With r²SCAN+rVV10, we obtain for Ba5La3Sb6 in P1, No. 1 (remark: the magnetic order is undecided) a net magnetic moment of 0.03 μB per atom.

Calculations on PSi in P4/m, No. 83 with r²SCAN yield a net magnetic moment of 0.00 μB per atom.

With r²SCAN, we obtain for ClHoMoO4 in C2/m, No. 12 (remark: 4f moments left out) a net magnetic moment of 0.00 μB per atom.

Calculations on S2SeY2 in Immm, No. 71 with r²SCAN+rVV10 yield a net magnetic moment of 0.00 μB per atom.

With r²SCAN+rVV10, we obtain for InNaO2 in R-3m, No. 166 a net magnetic moment of 0.00 μB per atom.

With r²SCAN, we obtain for AlGeMgO6Y in Ibca, No. 73 a net magnetic moment of 0.00 μB per atom.

Calculations on Li6O2Te in Fd-3m, No. 227 with r²SCAN yield a net magnetic moment of 0.00 μB per atom.

With r²SCAN, we obtain for HfO6Ti2V in R3, No. 146 a net magnetic moment of 0.10 μB per atom.

Calculations on AlMnW8 in P4/m, No. 83 with r²SCAN yield a net magnetic moment of 0.32 μB per atom.

Calculations on GeLiP4TlZn in I-4, No. 82 with r²SCAN yield a net magnetic moment of 0.00 μB per atom.

Calculations on As3Ca3In in Pnma, No. 62 with r²SCAN+rVV10 yield a net magnetic moment of 0.00 μB per atom.

With rev-vdW-DF2, we obtain for ScAl2Te4 in P63mc a net magnetic moment of 0.00 μB per atom.